DFT results

* KBaBiWO6 (space group F-43m, #216): r²SCAN crystal density 7.185 g/cm3, mean nearest-neighbour distance 2.184 angstrom, lattice constant a 8.504 angstrom, mean Bi-site bond distance (CN = 6) 2.324 angstrom
* ZrTiBSe (space group R3m, #160): GGA-PBEsol crystal density 6.154 g/cm3, mean nearest-neighbour distance 2.382 angstrom, lattice constant a 3.413 angstrom, lattice parameter c 18.36 angstrom, mean B-site bond distance (CN = 6) 2.324 angstrom
* Pt4Pd4ZnAg intermetallic (space group C2/m, #12): r²SCAN crystal density 15.16 g/cm3, mean nearest-neighbour distance 2.731 angstrom, lattice constant a 4.844 angstrom, lattice parameter b 13.73 angstrom, lattice parameter c 4.843 angstrom, conventional unit-cell parameter β 110.3 degrees
* Cd3Pt4Ga intermetallic (space group I4/mmm, #139): r²SCAN crystal density 14.99 g/cm3, mean nearest-neighbour distance 2.779 angstrom, lattice constant a 4.169 angstrom, lattice parameter c 15.14 angstrom, mean Ga-site bond distance (CN = 12) 2.814 angstrom
* barium hafnium titanium phosphide Ba3HfTi2P6 (space group C2/m, #12): r²SCAN crystal density 5.153 g/cm3, mean nearest-neighbour distance 2.736 angstrom, lattice constant a 6.752 angstrom, lattice parameter b 11.68 angstrom, lattice parameter c 7.470 angstrom, conventional unit-cell parameter β 107.5 degrees
* RbInPH (space group P63mc): r²SCAN crystal density 3.867 g/cm3, mean nearest-neighbour distance 2.255 angstrom, lattice constant a 4.228 angstrom, lattice parameter c 12.89 angstrom, average distance from the In site to its first coordination shell 1.828 angstrom
* francium tin chloride Fr2SnCl4 (space group I4/mmm, #139): HSE crystal density 4.194 g/cm3, mean nearest-neighbour distance 3.018 angstrom, lattice constant a 5.618 angstrom, lattice parameter c 17.73 angstrom, mean Sn-site bond distance (CN = 6) 2.813 angstrom
* Rb2AgIrCl6 (space group I4/m): GGA-PBEsol crystal density 4.619 g/cm3, mean nearest-neighbour distance 2.560 angstrom, lattice constant a 6.864 angstrom, lattice parameter c 10.44 angstrom, mean Ag-site bond distance (CN = 6) 2.681 angstrom
* rock-salt sodium bromide (space group Fm-3m, #225): GGA-PBEsol crystal density 3.277 g/cm3, mean nearest-neighbour distance 2.965 angstrom, lattice constant a 5.930 angstrom, mean Br-site bond distance (CN = 6) 2.965 angstrom; vs experiment: density = 3.21 g/cm³ (cubic, 293 K), a = 5.94 Å (NaCl structure, x-ray diffraction)
* tantalum nitride Ta4N3 (space group I4/mmm, #139): r²SCAN crystal density 15.45 g/cm3, mean nearest-neighbour distance 2.166 angstrom, lattice constant a 4.381 angstrom, lattice parameter c 8.577 angstrom, average distance from the Ta site to its first coordination shell 2.195 angstrom
* magnesium manganese mercury selenide Mg3Mn2HgSe6 (space group P3m1, #156): HSE (remark: not the ground state) crystal density 4.416 g/cm3, mean nearest-neighbour distance 2.585 angstrom, lattice constant a 4.256 angstrom, lattice parameter c 20.55 angstrom, mean Se-site bond distance (CN = 4) 2.594 angstrom
* sphalerite zinc(II) selenide, under uniaxial strain of +0.75% in the [110] direction: r²SCAN crystal density 5.256 g/cm3, mean nearest-neighbour distance 2.454 angstrom, smallest first-neighbour distance of selenium 2.454 angstrom, longest Se bond length in the first coordination shell 2.458 angstrom, mean transverse strain ε_trans -0.219 %; vs experiment: unstrained ZnSe (cubic, F-43m): density = 5.266 g/cm³ (300 K)
* YCu4Ga2 intermetallic (space group I4/mmm, #139): r²SCAN crystal density 7.826 g/cm3, mean nearest-neighbour distance 2.499 angstrom, lattice constant a 6.372 angstrom, lattice parameter c 5.043 angstrom, mean Ga-site bond distance (CN = 10) 2.615 angstrom
* sodium calcium cadmium antimonide NaCaCdSb (space group F-43m, #216): HSE crystal density 4.468 g/cm3, mean nearest-neighbour distance 3.298 angstrom, lattice constant a 7.617 angstrom, mean Sb-site bond distance (CN = 8) 3.298 angstrom
* Co2AsPO8 (space group P-1, #2): r2SCAN+D3(BJ) crystal density 4.939 g/cm3, mean nearest-neighbour distance 1.766 angstrom, lattice constant a 5.256 angstrom, lattice parameter b 5.306 angstrom, lattice parameter c 5.503 angstrom, average distance from As to its 6 nearest neighbors 1.857 angstrom
* zirconium monoarsenide (ZrAs) (space group P6_3mc, #186): GGA-PBEsol crystal density 5.320 g/cm3, mean nearest-neighbour distance 2.603 angstrom, lattice constant a 3.920 angstrom, lattice parameter c 7.795 angstrom, minimum pair distance r_min around Zr sites 2.603 angstrom
* SnB2Se4 (space group I422): GGA-PBEsol crystal density 5.201 g/cm3, mean nearest-neighbour distance 2.215 angstrom, lattice constant a 7.301 angstrom, lattice parameter c 5.465 angstrom, mean Sn-site bond distance (CN = 8) 3.097 angstrom
* cesium potassium lead oxide Cs3KPb4O6 (space group R3, #146): r²SCAN crystal density 6.206 g/cm3, mean nearest-neighbour distance 2.430 angstrom, lattice constant a 12.71 angstrom, lattice parameter c 7.824 angstrom, average distance from K to its 6 nearest neighbors 2.976 angstrom, average distance from Cs to its 6 nearest neighbors 3.164 angstrom
* B2CSe (space group I-42d, #122): r²SCAN crystal density 4.747 g/cm3, mean nearest-neighbour distance 1.775 angstrom, lattice constant a 4.321 angstrom, lattice parameter c 8.439 angstrom, mean Se-site bond distance (CN = 4) 2.094 angstrom
* Ti3W2Si2C7 (space group R3m): r²SCAN crystal density 6.316 g/cm3, mean nearest-neighbour distance 1.964 angstrom, lattice constant a 3.213 angstrom, lattice parameter c 57.47 angstrom, mean W-site bond distance (CN = 4) 2.022 angstrom
* Cd3ZnTe2S2 (space group Pmm2, #25): HSE crystal density 5.252 g/cm3, mean nearest-neighbour distance 2.553 angstrom, lattice constant a 4.342 angstrom, lattice parameter b 8.608 angstrom, lattice parameter c 6.107 angstrom, average distance from S to its 4 nearest neighbors 2.546 angstrom
* Ti4Ir intermetallic (space group I4/m, #87): r²SCAN crystal density 7.966 g/cm3, mean nearest-neighbour distance 2.664 angstrom, lattice constant a 7.198 angstrom, lattice parameter c 3.087 angstrom, mean Ir-site bond distance (CN = 8) 2.664 angstrom
* SbO2 (space group C2/m): r2SCAN+D3(BJ) crystal density 5.827 g/cm3, mean nearest-neighbour distance 1.841 angstrom, lattice constant a 11.97 angstrom, lattice parameter b 3.380 angstrom, lattice parameter c 10.03 angstrom, conventional unit-cell parameter β 120.3 degrees; vs experiment: SbO2 (cervantite, Pna21): density = 6.64 g/cm³ (synthetic)
* aluminum lead telluride AlPbTe3 (space group P-31m, #162): r2SCAN+rVV10 crystal density 6.499 g/cm3, mean nearest-neighbour distance 2.832 angstrom, lattice constant a 7.410 angstrom, lattice parameter c 6.630 angstrom, mean Pb-site bond distance (CN = 4) 3.054 angstrom
* tungsten niobium germanide WNbGe2 (space group P-6m2, #187): r²SCAN crystal density 10.65 g/cm3, mean nearest-neighbour distance 2.611 angstrom, lattice constant a 3.166 angstrom, lattice parameter c 7.584 angstrom, mean Nb-site bond distance (CN = 12) 2.922 angstrom
* Mg3ZnSe4 (space group I-42m): r²SCAN crystal density 3.714 g/cm3, mean nearest-neighbour distance 2.509 angstrom, lattice constant a 5.881 angstrom, lattice parameter c 11.74 angstrom, mean Mg-site bond distance (CN = 4) 2.571 angstrom
* ruthenium aluminum silicide Ru2AlSi (space group Fm-3m, #225), under uniaxial strain of +1% in the [110] direction: r²SCAN crystal density 8.413 g/cm3, mean nearest-neighbour distance 2.532 angstrom, smallest first-neighbour distance of ruthenium 2.531 angstrom, longest Ru bond length in the first coordination shell 2.559 angstrom, mean transverse strain ε_trans -0.272 %
* TiNbVW intermetallic (space group F-43m, #216), (001) biaxial strain, ε = -0.75%: r²SCAN crystal density 9.875 g/cm3, mean nearest-neighbour distance 2.737 angstrom, smallest first-neighbour distance of vanadium 2.737 angstrom, longest V bond length in the first coordination shell 2.737 angstrom, strain perpendicular to the (001) plane 0.862 %
* Ga3BNAs3 (space group Amm2, #38): r²SCAN crystal density 5.510 g/cm3, mean nearest-neighbour distance 2.042 angstrom, lattice constant a 3.616 angstrom, lattice parameter b 7.344 angstrom, lattice parameter c 10.41 angstrom, mean B-site bond distance (CN = 4) 2.098 angstrom
* Zr4Nb4SnGe3 (space group Amm2): r²SCAN crystal density 7.692 g/cm3, mean nearest-neighbour distance 2.795 angstrom, lattice constant a 5.539 angstrom, lattice parameter b 5.537 angstrom, lattice parameter c 15.11 angstrom, average distance from Sn to its 9 nearest neighbors 2.865 angstrom
* calcium gold nitride Ca2AuN (space group R3m, #160): HSE crystal density 5.894 g/cm3, mean nearest-neighbour distance 2.610 angstrom, lattice constant a 3.631 angstrom, lattice parameter c 21.55 angstrom, mean Ca-site bond distance (CN = 3) 2.434 angstrom
* AgInTe2 (space group R-3m): GGA-PBEsol crystal density 7.617 g/cm3, mean nearest-neighbour distance 2.939 angstrom, lattice constant a 4.199 angstrom, lattice parameter c 20.47 angstrom, mean In-site bond distance (CN = 6) 3.017 angstrom; vs experiment: AgInTe2 (chalcopyrite, I-42d): density = 6.12 g/cm³ (X-ray)